r2SCAN run on AlSeF7 [P1, No. 1] finished: magnetic moment = 0.00 μB/atom
r2SCAN run on Pt4CuIn4 [P-6m2, No. 187] finished: density = 12.66 g/cm³, energy above competing phases = 66 meV/atom, cohesive energy = 4.51 eV/atom, states at Fermi level = 0.33 per eV per atom